Relaxed structures from a DFT study of NO on P's site in free-standing monolayer phosphorene

They can include metastable forms and reference structures, such as a clean host or a free molecule. Learned potentials proposed many of the starting structures, and made any amorphous part.

A slab (NOP143, charge +2), relaxed in r2SCAN+rVV10:
145
Lattice="19.7268 0 0 0 27.5215 0 0 0 18" pbc="T T F"
P 14.792 2.736 7.642
P 18.033 2.753 7.559
P 16.41 4.228 7.635
P 14.785 25.572 7.639
P 13.167 27.074 7.646
P 16.419 27.052 7.612
P 11.499 2.715 7.68
P 0.016 4.141 7.683
P 9.846 4.172 7.713
P 13.135 4.187 7.673
P 1.644 7.281 7.694
P 4.916 7.262 7.731
P 8.206 7.275 7.715
P 11.495 7.294 7.69
P 14.784 7.309 7.669
P 18.074 7.308 7.658
P 3.288 8.746 7.703
P 6.557 8.732 7.711
P 9.843 8.75 7.694
P 0.005 8.758 7.683
P 13.134 8.767 7.68
P 16.428 8.776 7.666
P 1.642 11.883 7.698
P 4.927 11.881 7.703
P 8.212 11.883 7.699
P 11.501 11.887 7.695
P 14.791 11.889 7.692
P 18.082 11.887 7.692
P 3.286 13.349 7.706
P 6.569 13.348 7.705
P 0 13.352 7.703
P 9.856 13.35 7.702
P 13.146 13.352 7.7
P 16.438 13.352 7.701
P 1.645 16.471 7.71
P 4.928 16.469 7.704
P 8.217 16.468 7.7
P 11.512 16.467 7.7
P 14.802 16.468 7.704
P 18.089 16.471 7.709
P 0.003 17.939 7.708
P 3.287 17.938 7.702
P 6.572 17.935 7.693
P 9.866 17.929 7.693
P 13.158 17.931 7.695
P 16.446 17.935 7.702
P 8.226 21.039 7.669
P 11.52 21.042 7.676
P 1.641 21.09 7.718
P 4.915 21.078 7.697
P 14.821 21.068 7.693
P 18.109 21.088 7.715
P 6.585 22.516 7.677
P 9.873 22.506 7.668
P 13.16 22.513 7.682
P 16.46 22.543 7.709
P 3.279 22.562 7.723
P 8.222 25.64 7.717
P 11.508 25.627 7.68
P 9.872 27.099 7.706
P 1.628 2.629 7.837
P 4.922 2.637 7.847
P 8.215 2.693 7.755
P 3.267 4.08 7.836
P 6.545 4.129 7.775
P 0.013 22.571 7.753
P 4.937 25.658 7.772
P 18.164 25.714 7.77
P 6.589 27.115 7.782
P 1.582 25.816 7.927
P 3.313 27.166 7.901
P 19.687 27.304 7.854
N 19.502 0.805 9.342
P 18.081 1.8 9.603
P 13.196 0.41 9.735
P 16.424 0.36 9.67
P 14.833 1.882 9.73
P 16.432 5.011 9.748
P 18.065 6.486 9.749
P 9.919 0.4 9.8
P 8.287 1.871 9.847
P 11.554 1.868 9.763
P 9.865 5.002 9.804
P 13.149 5.009 9.769
P 19.69 5.012 9.775
P 1.613 6.467 9.792
P 4.916 6.461 9.837
P 8.215 6.463 9.813
P 11.505 6.472 9.784
P 14.79 6.476 9.761
P 3.28 9.582 9.792
P 6.567 9.581 9.795
P 9.855 9.584 9.785
P 13.144 9.587 9.775
P 16.433 9.585 9.766
P 19.721 9.58 9.778
P 1.637 11.048 9.789
P 4.924 11.048 9.795
P 8.21 11.047 9.79
P 18.079 11.048 9.78
P 11.499 11.05 9.785
P 14.79 11.05 9.781
P 0.001 14.173 9.798
P 3.287 14.175 9.799
P 6.573 14.177 9.796
P 9.86 14.179 9.794
P 13.15 14.176 9.794
P 16.44 14.174 9.795
P 1.644 15.641 9.802
P 4.93 15.644 9.798
P 8.216 15.644 9.794
P 11.507 15.642 9.794
P 14.796 15.64 9.797
P 18.084 15.64 9.8
P 0.006 18.772 9.799
P 3.292 18.771 9.794
P 6.575 18.773 9.781
P 9.867 18.764 9.782
P 13.161 18.77 9.784
P 16.447 18.771 9.792
P 1.65 20.238 9.801
P 4.932 20.241 9.786
P 8.225 20.231 9.767
P 11.512 20.229 9.773
P 14.805 20.236 9.784
P 18.089 20.238 9.799
P 6.601 23.302 9.778
P 9.881 23.322 9.766
P 13.161 23.338 9.774
P 3.288 23.354 9.83
P 16.45 23.372 9.8
P 4.971 24.772 9.847
P 8.236 24.779 9.798
P 11.515 24.797 9.772
P 14.792 24.817 9.757
P 6.667 0.392 9.893
P 5 1.824 9.947
P 1.008 1.874 9.927
P 3.259 4.999 9.886
P 6.568 4.999 9.851
P 19.72 23.366 9.86
P 1.642 24.832 9.945
P 18.087 24.851 9.852
P 3.58 0.138 10.065
O 2.153 0.849 10.441

A slab (NOP143, charge +2), relaxed in r2SCAN+rVV10:
145
Lattice="19.7268 0 0 0 27.5215 0 0 0 18" pbc="T T F"
P 14.791 2.751 7.639
P 18.033 2.768 7.559
P 16.41 4.242 7.646
P 14.784 25.572 7.635
P 13.166 27.074 7.634
P 16.419 27.052 7.603
P 11.497 2.73 7.678
P 0.016 4.155 7.699
P 9.844 4.187 7.726
P 13.134 4.201 7.685
P 1.644 7.299 7.746
P 11.493 7.313 7.742
P 14.782 7.328 7.718
P 18.073 7.328 7.707
P 16.427 8.795 7.735
P 8.224 21.029 7.716
P 11.519 21.032 7.721
P 4.913 21.068 7.746
P 14.821 21.058 7.737
P 6.584 22.505 7.704
P 9.871 22.495 7.694
P 13.16 22.503 7.706
P 16.46 22.534 7.734
P 8.219 25.64 7.714
P 11.506 25.627 7.674
P 9.87 27.099 7.695
P 1.628 2.641 7.839
P 8.213 2.707 7.756
P 6.543 4.143 7.792
P 4.915 7.28 7.787
P 8.204 7.293 7.77
P 0.006 8.777 7.753
P 3.287 8.763 7.777
P 6.556 8.75 7.786
P 9.841 8.768 7.768
P 13.132 8.785 7.751
P 1.642 11.894 7.804
P 4.926 11.891 7.811
P 8.211 11.893 7.807
P 11.5 11.898 7.801
P 14.79 11.9 7.796
P 18.082 11.898 7.796
P 0 13.362 7.816
P 3.285 13.359 7.821
P 6.568 13.358 7.821
P 9.854 13.359 7.818
P 13.145 13.362 7.814
P 16.437 13.362 7.813
P 1.644 16.465 7.815
P 4.927 16.462 7.81
P 8.216 16.462 7.806
P 11.511 16.46 7.805
P 14.802 16.461 7.807
P 18.089 16.464 7.813
P 0.003 17.932 7.796
P 3.286 17.931 7.792
P 6.571 17.927 7.783
P 9.864 17.921 7.781
P 13.157 17.923 7.782
P 16.445 17.928 7.789
P 1.641 21.08 7.767
P 18.109 21.079 7.761
P 0.012 22.563 7.782
P 3.278 22.553 7.754
P 4.935 25.659 7.775
P 18.164 25.715 7.768
P 6.587 27.117 7.777
P 19.687 27.305 7.849
P 4.921 2.65 7.851
P 3.266 4.093 7.852
P 1.581 25.817 7.928
P 3.312 27.169 7.899
N 19.501 0.809 9.336
P 18.079 1.802 9.598
P 13.195 0.412 9.722
P 16.423 0.363 9.66
P 14.831 1.883 9.722
P 9.919 0.401 9.789
P 8.288 1.872 9.843
P 11.553 1.868 9.755
P 9.865 4.993 9.827
P 13.149 5 9.79
P 16.431 5.004 9.768
P 19.687 5.006 9.8
P 1.611 6.459 9.834
P 11.505 6.463 9.824
P 14.789 6.467 9.799
P 18.063 6.479 9.787
P 16.432 9.577 9.845
P 8.225 20.25 9.825
P 11.512 20.248 9.829
P 4.932 20.26 9.846
P 14.804 20.255 9.839
P 6.601 23.316 9.796
P 9.881 23.337 9.782
P 13.16 23.352 9.789
P 16.448 23.387 9.816
P 8.236 24.793 9.8
P 11.514 24.81 9.772
P 14.791 24.83 9.758
P 6.667 0.394 9.887
P 5 1.825 9.946
P 1.007 1.875 9.924
P 3.256 4.989 9.912
P 6.567 4.99 9.878
P 4.914 6.452 9.883
P 8.215 6.454 9.857
P 3.278 9.574 9.876
P 6.566 9.574 9.881
P 9.855 9.577 9.868
P 13.144 9.579 9.856
P 19.719 9.572 9.859
P 1.635 11.041 9.888
P 4.923 11.041 9.896
P 8.21 11.04 9.891
P 11.499 11.043 9.884
P 14.789 11.043 9.877
P 18.077 11.041 9.877
P -0.001 14.181 9.913
P 3.286 14.183 9.915
P 6.572 14.185 9.914
P 9.86 14.187 9.91
P 13.15 14.183 9.908
P 16.439 14.181 9.909
P 14.796 15.649 9.906
P 18.083 15.649 9.91
P 1.642 15.65 9.913
P 4.929 15.652 9.91
P 8.216 15.653 9.906
P 11.506 15.651 9.904
P 0.005 18.791 9.877
P 3.291 18.79 9.873
P 6.575 18.792 9.861
P 9.867 18.783 9.859
P 13.16 18.789 9.86
P 16.446 18.79 9.868
P 1.649 20.257 9.86
P 18.088 20.256 9.856
P 3.287 23.368 9.851
P 19.719 23.38 9.88
P 4.971 24.784 9.856
P 18.086 24.864 9.856
P 1.641 24.847 9.953
P 3.579 0.141 10.062
O 2.152 0.853 10.441

A slab (NOP143, charge +2), relaxed in r2SCAN+rVV10:
145
Lattice="19.7268 0 0 0 27.5215 0 0 0 18" pbc="T T F"
P 1.636 2.772 7.431
P 18.094 2.746 7.494
P 16.444 27.082 7.549
P 14.821 2.688 7.644
P 16.435 4.179 7.62
P 19.719 4.226 7.598
P 14.794 7.286 7.639
P 18.076 7.309 7.608
P 13.141 8.739 7.648
P 0.009 8.757 7.636
P 16.425 8.768 7.624
P 14.79 11.886 7.648
P 18.082 11.886 7.643
P 3.279 22.535 7.647
P 16.45 22.533 7.647
P 4.949 25.618 7.599
P 14.793 25.62 7.604
P 1.574 25.698 7.639
P 18.147 25.691 7.641
P 3.286 27.081 7.568
P 13.174 27.117 7.645
P 19.72 27.236 7.589
P 4.905 2.68 7.662
P 8.215 2.668 7.699
P 11.515 2.672 7.691
P 6.569 4.129 7.686
P 9.863 4.131 7.691
P 13.158 4.137 7.67
P 3.304 4.186 7.661
P 1.644 7.279 7.653
P 4.927 7.273 7.662
P 8.213 7.264 7.671
P 11.502 7.267 7.663
P 3.288 8.744 7.655
P 6.574 8.735 7.663
P 9.856 8.729 7.66
P 1.644 11.882 7.651
P 4.931 11.879 7.658
P 8.217 11.88 7.659
P 11.502 11.883 7.654
P 3.289 13.348 7.662
P 6.574 13.346 7.665
P 9.859 13.347 7.664
P 13.145 13.35 7.659
P 0.001 13.351 7.656
P 16.436 13.35 7.654
P 1.644 16.474 7.675
P 4.932 16.476 7.678
P 8.217 16.48 7.681
P 11.506 16.482 7.679
P 14.793 16.477 7.675
P 18.082 16.474 7.674
P 0 17.94 7.675
P 3.287 17.941 7.677
P 6.573 17.944 7.681
P 9.861 17.945 7.685
P 13.151 17.944 7.679
P 16.439 17.94 7.675
P 1.641 21.061 7.662
P 4.927 21.07 7.669
P 8.22 21.064 7.673
P 11.507 21.066 7.671
P 14.801 21.071 7.668
P 18.086 21.059 7.661
P 0 22.531 7.656
P 6.576 22.53 7.657
P 9.863 22.532 7.661
P 13.152 22.53 7.659
P 8.222 25.672 7.658
P 11.512 25.669 7.658
P 6.564 27.123 7.651
P 9.869 27.135 7.681
N 0.005 0.739 9.083
P 1.443 1.679 9.375
P 18.321 1.751 9.508
P 16.568 0.358 9.618
P 3.202 0.313 9.657
P 13.23 0.398 9.749
P 14.916 1.859 9.732
P 16.463 4.994 9.721
P 19.699 4.988 9.734
P 1.626 6.446 9.747
P 14.808 6.449 9.731
P 18.085 6.479 9.693
P 3.284 9.577 9.746
P 9.861 9.575 9.747
P 13.15 9.577 9.737
P 16.436 9.581 9.723
P 19.723 9.578 9.733
P 1.64 11.044 9.74
P 4.928 11.042 9.748
P 8.217 11.04 9.748
P 11.504 11.04 9.742
P 14.792 11.044 9.735
P 18.08 11.045 9.731
P -0.001 23.374 9.741
P 3.268 23.393 9.727
P 6.566 23.375 9.744
P 9.865 23.374 9.75
P 13.164 23.374 9.745
P 16.461 23.39 9.729
P 4.922 24.846 9.706
P 8.216 24.836 9.747
P 11.514 24.836 9.748
P 14.809 24.841 9.712
P 1.621 24.862 9.731
P 18.104 24.863 9.737
P 6.517 0.395 9.758
P 9.873 0.395 9.787
P 4.83 1.853 9.752
P 8.194 1.852 9.793
P 11.551 1.852 9.784
P 3.266 4.967 9.774
P 6.559 4.976 9.772
P 9.864 4.977 9.775
P 13.165 4.983 9.754
P 4.912 6.441 9.751
P 8.211 6.437 9.764
P 11.512 6.441 9.757
P 6.572 9.575 9.752
P -0.001 14.168 9.752
P 3.286 14.169 9.757
P 6.574 14.17 9.759
P 9.862 14.172 9.758
P 13.149 14.171 9.754
P 16.438 14.169 9.75
P 1.642 15.636 9.764
P 4.93 15.637 9.767
P 8.217 15.637 9.769
P 11.506 15.637 9.767
P 14.794 15.635 9.762
P 18.082 15.635 9.762
P 0 18.776 9.764
P 3.286 18.776 9.767
P 6.571 18.782 9.77
P 9.863 18.779 9.775
P 13.154 18.782 9.769
P 16.44 18.776 9.765
P 1.643 20.244 9.757
P 4.926 20.248 9.763
P 8.218 20.245 9.767
P 11.508 20.245 9.766
P 14.801 20.246 9.762
P 18.083 20.243 9.757
O 1.318 2.542 10.569

A slab (NOP143, charge +1, net moment 1 μB), relaxed in r2SCAN+rVV10:
145
Lattice="19.7268 0 0 0 27.5215 0 0 0 18" pbc="T T F"
P 1.642 11.876 7.528
P 4.928 11.873 7.535
P 8.213 11.875 7.535
P 11.501 11.879 7.534
P 14.791 11.881 7.529
P 18.082 11.879 7.525
P 0 13.348 7.525
P 3.286 13.345 7.527
P 6.57 13.344 7.529
P 9.856 13.346 7.531
P 13.146 13.349 7.53
P 16.437 13.349 7.527
P 18.031 2.733 7.566
P 16.408 4.21 7.623
P 4.917 7.237 7.65
P 8.208 7.25 7.637
P 1.645 7.254 7.611
P 11.496 7.269 7.615
P 14.784 7.282 7.593
P 18.074 7.281 7.578
P 0.006 8.733 7.567
P 3.289 8.721 7.586
P 6.558 8.709 7.597
P 9.845 8.727 7.585
P 13.135 8.743 7.572
P 16.428 8.751 7.553
P 1.644 16.494 7.559
P 4.928 16.492 7.555
P 8.217 16.491 7.555
P 11.511 16.49 7.558
P 14.801 16.491 7.56
P 18.088 16.494 7.561
P 0.002 17.965 7.592
P 3.287 17.964 7.587
P 6.572 17.961 7.58
P 9.865 17.956 7.584
P 13.157 17.958 7.587
P 16.444 17.962 7.59
P 8.225 21.067 7.647
P 11.501 2.694 7.702
P 14.792 2.716 7.661
P 0.017 4.121 7.67
P 9.849 4.153 7.706
P 13.135 4.167 7.668
P 1.64 21.115 7.689
P 4.914 21.106 7.671
P 11.518 21.068 7.657
P 14.819 21.094 7.671
P 18.107 21.113 7.689
P 6.585 22.543 7.69
P 9.872 22.533 7.686
P 13.158 22.539 7.699
P 3.277 22.588 7.733
P 16.458 22.569 7.722
P 11.508 25.627 7.737
P 14.781 25.571 7.693
P 16.417 27.049 7.659
P 13.166 27.075 7.702
P 1.63 2.613 7.843
P 8.218 2.675 7.771
P 3.268 4.066 7.819
P 6.55 4.114 7.762
P 0.011 22.595 7.761
P 8.223 25.638 7.77
P 4.938 25.657 7.818
P 18.161 25.71 7.815
P 6.591 27.115 7.828
P 9.872 27.099 7.76
P 4.925 2.624 7.852
P 3.312 27.163 7.941
P 19.685 27.299 7.886
P 1.58 25.812 7.967
N 19.505 0.807 9.367
P 18.084 1.809 9.622
P 13.145 9.605 9.647
P 16.435 9.601 9.634
P 19.722 9.598 9.643
P 1.637 11.066 9.626
P 4.924 11.065 9.634
P 8.21 11.065 9.633
P 11.499 11.068 9.631
P 14.792 11.068 9.624
P 18.08 11.065 9.62
P 0.001 14.165 9.62
P 3.287 14.166 9.62
P 6.572 14.168 9.621
P 9.859 14.17 9.622
P 13.15 14.168 9.623
P 16.44 14.165 9.621
P 1.643 15.633 9.635
P 4.929 15.635 9.633
P 8.215 15.635 9.634
P 11.506 15.633 9.636
P 14.797 15.631 9.637
P 18.084 15.631 9.637
P 16.427 0.367 9.712
P 13.151 5.03 9.744
P 16.434 5.031 9.718
P 19.691 5.031 9.742
P 1.614 6.488 9.725
P 11.506 6.495 9.726
P 14.791 6.498 9.702
P 18.068 6.507 9.685
P 3.28 9.599 9.655
P 6.567 9.599 9.662
P 9.855 9.602 9.655
P 0.006 18.742 9.703
P 3.291 18.741 9.697
P 6.573 18.743 9.688
P 9.865 18.733 9.693
P 13.16 18.74 9.695
P 16.447 18.74 9.7
P 1.649 20.209 9.746
P 4.931 20.212 9.734
P 8.223 20.202 9.72
P 11.511 20.2 9.728
P 14.804 20.207 9.737
P 18.089 20.209 9.747
P 9.918 0.41 9.848
P 13.198 0.42 9.784
P 11.554 1.88 9.797
P 14.836 1.894 9.759
P 3.26 5.02 9.848
P 6.568 5.021 9.818
P 9.866 5.024 9.778
P 4.916 6.484 9.772
P 8.215 6.487 9.752
P 6.598 23.289 9.804
P 9.879 23.309 9.797
P 13.159 23.322 9.805
P 16.449 23.357 9.828
P 8.234 24.769 9.844
P 11.514 24.786 9.822
P 14.791 24.805 9.804
P 6.665 0.404 9.932
P 1.009 1.884 9.941
P 8.286 1.886 9.874
P 3.285 23.342 9.851
P 19.719 23.352 9.882
P 4.968 24.762 9.887
P 18.086 24.839 9.891
P 4.997 1.841 9.961
P 1.64 24.822 9.979
P 3.582 0.152 10.1
O 2.154 0.866 10.475

A slab (NOP143, charge +1, net moment 1 μB), relaxed in r2SCAN+rVV10:
145
Lattice="19.7268 0 0 0 27.5215 0 0 0 18" pbc="T T F"
P 1.636 2.733 7.403
P 18.091 2.738 7.436
P 0.005 4.223 7.445
P 4.91 2.686 7.549
P 14.808 2.706 7.544
P 3.289 4.172 7.522
P 16.441 4.185 7.526
P 1.648 7.308 7.53
P 18.081 7.308 7.532
P 0.002 8.774 7.549
P 16.444 27.037 7.458
P 3.285 27.072 7.495
P 8.212 2.672 7.592
P 11.512 2.676 7.595
P 6.569 4.141 7.568
P 9.86 4.136 7.583
P 13.141 4.164 7.555
P 4.928 7.287 7.558
P 8.219 7.277 7.57
P 11.506 7.278 7.568
P 14.798 7.288 7.559
P 6.577 8.746 7.57
P 9.862 8.745 7.572
P 13.148 8.749 7.569
P 3.297 8.769 7.555
P 16.432 8.77 7.553
P 1.645 11.885 7.572
P 4.934 11.882 7.576
P 8.222 11.879 7.577
P 11.509 11.879 7.576
P 14.795 11.882 7.575
P 18.083 11.885 7.572
P 6.579 13.347 7.581
P 9.865 13.346 7.58
P 13.151 13.349 7.579
P 0.001 13.353 7.578
P 3.291 13.35 7.579
P 16.438 13.352 7.578
P 1.644 16.473 7.586
P 4.934 16.471 7.583
P 8.222 16.474 7.584
P 11.513 16.478 7.585
P 14.799 16.477 7.588
P 18.083 16.475 7.589
P 0.001 17.943 7.59
P 3.29 17.938 7.585
P 6.577 17.94 7.584
P 9.866 17.941 7.587
P 13.157 17.947 7.589
P 16.442 17.947 7.594
P 1.644 21.056 7.588
P 4.929 21.073 7.589
P 8.224 21.068 7.59
P 11.512 21.061 7.592
P 14.819 21.088 7.615
P 18.076 21.078 7.614
P 0.004 22.531 7.602
P 3.279 22.533 7.588
P 6.579 22.533 7.592
P 9.87 22.533 7.595
P 13.155 22.531 7.6
P 16.454 22.569 7.647
P 4.939 25.61 7.552
P 14.785 25.595 7.642
P 1.579 25.683 7.61
P 8.224 25.66 7.604
P 11.516 25.658 7.624
P 6.561 27.108 7.58
P 9.871 27.125 7.62
P 13.179 27.107 7.61
P -0.002 27.214 7.578
P 18.159 25.676 7.694
N 0.028 0.726 9.052
P 16.53 0.455 9.448
P 1.422 1.75 9.425
P 18.386 1.762 9.462
P 3.186 0.37 9.556
P 4.83 1.876 9.642
P 14.85 1.939 9.646
P 0.002 4.985 9.566
P 3.265 4.978 9.624
P 13.16 4.984 9.645
P 16.46 4.985 9.624
P 4.915 6.441 9.644
P 1.636 6.458 9.611
P 14.808 6.45 9.646
P 18.096 6.461 9.612
P 0.001 9.579 9.648
P 16.44 9.578 9.65
P 6.51 0.413 9.674
P 9.862 0.417 9.711
P 13.208 0.423 9.697
P 8.184 1.873 9.69
P 11.533 1.882 9.697
P 6.563 4.978 9.653
P 9.862 4.979 9.666
P 8.212 6.443 9.658
P 11.509 6.447 9.657
P 3.288 9.58 9.652
P 6.575 9.576 9.66
P 9.864 9.575 9.661
P 13.153 9.575 9.659
P 1.644 11.048 9.659
P 4.933 11.045 9.663
P 8.22 11.042 9.665
P 11.508 11.042 9.663
P 14.795 11.046 9.662
P 18.084 11.048 9.658
P 0.001 14.172 9.671
P 3.29 14.174 9.671
P 6.579 14.174 9.672
P 9.867 14.176 9.67
P 13.153 14.174 9.671
P 16.44 14.172 9.672
P 1.645 15.641 9.674
P 4.934 15.64 9.672
P 8.222 15.641 9.672
P 11.51 15.643 9.673
P 14.797 15.642 9.676
P 18.084 15.641 9.677
P 0.004 18.765 9.682
P 3.292 18.764 9.676
P 6.576 18.771 9.673
P 9.866 18.767 9.678
P 13.157 18.77 9.681
P 16.442 18.766 9.689
P 1.649 20.232 9.679
P 4.932 20.236 9.676
P 8.222 20.234 9.678
P 11.51 20.234 9.681
P 14.801 20.238 9.698
P 18.087 20.234 9.697
P 0.013 23.341 9.692
P 13.156 23.338 9.691
P 3.277 23.373 9.674
P 6.571 23.363 9.681
P 9.864 23.358 9.688
P 1.63 24.837 9.699
P 4.925 24.83 9.658
P 8.219 24.826 9.69
P 11.518 24.815 9.709
P 16.461 23.38 9.752
P 14.787 24.826 9.76
P 18.128 24.842 9.792
O 16.497 27.027 10.597

A slab (NOP143, charge +1, net moment 1 μB), relaxed in r2SCAN+rVV10:
145
Lattice="19.7268 0 0 0 27.5215 0 0 0 18" pbc="T T F"
P 1.636 2.77 7.428
P 18.092 2.742 7.476
P 16.441 27.083 7.542
P 14.82 2.686 7.638
P 3.305 4.185 7.649
P 16.434 4.177 7.607
P 19.718 4.225 7.581
P 1.646 7.277 7.628
P 4.929 7.27 7.646
P 14.792 7.281 7.624
P 18.075 7.305 7.584
P 3.29 8.744 7.631
P 6.576 8.733 7.649
P 13.139 8.736 7.634
P 0.009 8.756 7.608
P 16.423 8.765 7.6
P 1.645 11.875 7.609
P 4.933 11.872 7.624
P 8.218 11.873 7.632
P 11.502 11.875 7.627
P 14.788 11.879 7.612
P 18.081 11.878 7.602
P 0.001 13.345 7.604
P 3.29 13.343 7.615
P 6.576 13.342 7.627
P 9.859 13.342 7.629
P 13.143 13.345 7.619
P 16.434 13.345 7.606
P 1.646 16.474 7.611
P 4.934 16.476 7.623
P 8.218 16.48 7.632
P 11.504 16.481 7.63
P 14.791 16.477 7.617
P 18.081 16.475 7.608
P 0.001 17.942 7.611
P 3.29 17.944 7.619
P 6.575 17.947 7.631
P 9.861 17.948 7.638
P 13.149 17.947 7.627
P 16.437 17.943 7.614
P 1.643 21.071 7.617
P 4.929 21.08 7.634
P 8.221 21.073 7.646
P 11.506 21.074 7.643
P 14.799 21.081 7.63
P 18.085 21.069 7.616
P 0 22.541 7.625
P 3.28 22.547 7.624
P 6.579 22.541 7.643
P 9.863 22.543 7.65
P 13.15 22.541 7.641
P 16.448 22.545 7.621
P 4.95 25.617 7.601
P 14.789 25.619 7.601
P 1.574 25.699 7.628
P 18.147 25.693 7.631
P 3.289 27.081 7.563
P 13.171 27.119 7.649
P 19.72 27.237 7.579
P 4.908 2.678 7.656
P 8.216 2.665 7.703
P 11.514 2.668 7.695
P 6.571 4.129 7.682
P 9.863 4.13 7.692
P 13.156 4.136 7.666
P 8.214 7.26 7.664
P 11.502 7.262 7.656
P 9.857 8.727 7.65
P 8.223 25.67 7.668
P 11.511 25.669 7.666
P 6.566 27.124 7.658
P 9.868 27.136 7.694
N 0.005 0.739 9.072
P 1.443 1.678 9.371
P 18.319 1.753 9.492
P 16.568 0.357 9.609
P 3.202 0.314 9.65
P 4.829 1.856 9.745
P 14.918 1.862 9.725
P 13.168 4.983 9.747
P 16.466 4.994 9.705
P 19.699 4.99 9.713
P 4.91 6.445 9.737
P 1.625 6.451 9.724
P 14.811 6.451 9.717
P 18.086 6.483 9.67
P 3.282 9.582 9.718
P 6.571 9.58 9.731
P 9.861 9.579 9.732
P 13.152 9.582 9.717
P 16.438 9.585 9.694
P 19.723 9.582 9.7
P 4.927 11.049 9.716
P 8.216 11.047 9.724
P 11.506 11.046 9.718
P 1.639 11.051 9.702
P 14.794 11.051 9.703
P 18.081 11.052 9.692
P -0.002 14.173 9.695
P 3.285 14.174 9.704
P 6.572 14.175 9.715
P 9.862 14.177 9.717
P 13.151 14.176 9.708
P 16.439 14.173 9.696
P 1.641 15.642 9.699
P 4.928 15.643 9.711
P 8.216 15.643 9.719
P 11.507 15.643 9.717
P 14.796 15.641 9.704
P 18.083 15.641 9.696
P 0 18.769 9.702
P 3.284 18.769 9.71
P 6.569 18.775 9.722
P 9.863 18.771 9.73
P 13.157 18.775 9.719
P 16.442 18.768 9.706
P 1.642 20.238 9.705
P 4.924 20.242 9.72
P 8.217 20.239 9.732
P 11.509 20.238 9.73
P 14.803 20.241 9.716
P 18.084 20.237 9.703
P -0.001 23.366 9.716
P 3.265 23.385 9.709
P 6.565 23.364 9.735
P 9.865 23.364 9.744
P 13.166 23.365 9.733
P 16.462 23.382 9.708
P 4.921 24.837 9.703
P 14.81 24.835 9.705
P 1.619 24.857 9.715
P 18.104 24.856 9.721
P 6.516 0.396 9.763
P 9.873 0.397 9.797
P 13.232 0.399 9.751
P 8.193 1.857 9.797
P 11.552 1.857 9.788
P 3.264 4.97 9.757
P 6.557 4.978 9.764
P 9.864 4.978 9.772
P 8.21 6.44 9.758
P 11.514 6.443 9.75
P 8.215 24.829 9.752
P 11.516 24.829 9.751
O 1.315 2.532 10.572

A slab (NOP143), relaxed in r2SCAN+rVV10:
145
Lattice="19.7268 0 0 0 27.5215 0 0 0 18" pbc="T T F"
P 1.634 2.771 7.426
P 18.094 2.74 7.457
P 16.441 27.069 7.528
P 4.906 2.683 7.628
P 14.822 2.69 7.609
P 13.158 4.143 7.637
P 3.302 4.19 7.635
P 16.439 4.182 7.59
P 19.717 4.227 7.574
P 1.644 7.291 7.648
P 14.795 7.294 7.637
P 18.075 7.321 7.604
P 16.424 8.783 7.64
P 4.947 25.604 7.602
P 14.789 25.602 7.602
P 1.571 25.689 7.637
P 18.149 25.68 7.641
P 3.288 27.069 7.552
P 6.564 27.112 7.635
P 13.173 27.108 7.628
P 19.718 27.228 7.576
P 8.216 2.669 7.664
P 11.516 2.671 7.655
P 6.57 4.137 7.654
P 9.864 4.137 7.658
P 4.927 7.285 7.658
P 8.214 7.274 7.668
P 11.504 7.276 7.661
P 6.575 8.749 7.678
P 9.858 8.744 7.676
P 0.009 8.773 7.652
P 3.288 8.76 7.669
P 13.142 8.752 7.665
P 1.644 11.884 7.69
P 4.932 11.881 7.697
P 8.218 11.88 7.7
P 11.503 11.883 7.696
P 14.789 11.886 7.688
P 18.081 11.886 7.684
P 0.001 13.354 7.699
P 3.289 13.351 7.704
P 6.575 13.35 7.708
P 9.86 13.352 7.708
P 13.145 13.355 7.703
P 16.435 13.354 7.698
P 1.645 16.469 7.706
P 4.933 16.471 7.711
P 8.218 16.475 7.715
P 11.506 16.475 7.714
P 14.792 16.472 7.708
P 18.081 16.47 7.705
P 0 17.938 7.703
P 3.288 17.939 7.706
P 6.574 17.943 7.71
P 9.862 17.944 7.714
P 13.151 17.943 7.708
P 16.438 17.94 7.704
P 1.641 21.06 7.678
P 4.927 21.069 7.689
P 8.222 21.06 7.693
P 11.507 21.06 7.693
P 14.801 21.068 7.687
P 18.085 21.058 7.679
P -0.001 22.53 7.675
P 3.279 22.536 7.669
P 6.578 22.53 7.679
P 9.864 22.532 7.68
P 13.15 22.53 7.678
P 16.45 22.535 7.667
P 8.223 25.656 7.658
P 11.512 25.655 7.658
P 9.868 27.125 7.665
N 0.005 0.736 9.061
P 1.442 1.674 9.363
P 18.314 1.753 9.471
P 3.209 0.317 9.633
P 16.562 0.357 9.589
P 6.519 0.4 9.732
P 13.229 0.404 9.722
P 4.834 1.86 9.713
P 11.55 1.864 9.747
P 14.915 1.867 9.694
P 3.267 4.96 9.745
P 6.559 4.965 9.741
P 9.865 4.964 9.745
P 13.167 4.969 9.724
P 16.465 4.981 9.693
P 19.698 4.979 9.708
P 1.625 6.44 9.732
P 4.913 6.435 9.737
P 8.213 6.429 9.749
P 11.514 6.432 9.742
P 14.81 6.439 9.716
P 18.084 6.473 9.678
P 16.436 9.57 9.744
P 3.267 23.398 9.742
P 16.458 23.393 9.743
P 4.925 24.849 9.711
P 14.807 24.849 9.715
P 1.619 24.869 9.732
P 18.102 24.868 9.739
P 9.873 0.401 9.761
P 8.195 1.862 9.756
P 3.284 9.568 9.766
P 6.573 9.565 9.771
P 9.862 9.564 9.768
P 13.15 9.566 9.759
P 19.723 9.569 9.754
P 1.64 11.039 9.772
P 4.93 11.037 9.779
P 8.218 11.034 9.781
P 11.505 11.034 9.776
P 14.791 11.039 9.768
P 18.08 11.04 9.764
P -0.002 14.171 9.791
P 3.287 14.172 9.796
P 6.574 14.172 9.799
P 9.862 14.174 9.799
P 13.149 14.173 9.795
P 16.437 14.171 9.791
P 1.642 15.642 9.795
P 4.93 15.643 9.799
P 8.217 15.644 9.802
P 11.506 15.645 9.801
P 14.794 15.642 9.796
P 18.082 15.642 9.793
P 0 18.777 9.787
P 3.286 18.778 9.79
P 6.571 18.783 9.794
P 9.863 18.778 9.799
P 13.155 18.782 9.792
P 16.44 18.776 9.788
P 1.643 20.248 9.773
P 8.219 20.25 9.788
P 11.508 20.25 9.787
P 18.083 20.247 9.774
P 4.926 20.252 9.782
P 14.8 20.252 9.781
P -0.001 23.379 9.753
P 6.569 23.376 9.758
P 9.866 23.376 9.762
P 13.163 23.375 9.757
P 8.217 24.844 9.752
P 11.515 24.844 9.752
O 1.314 2.515 10.574
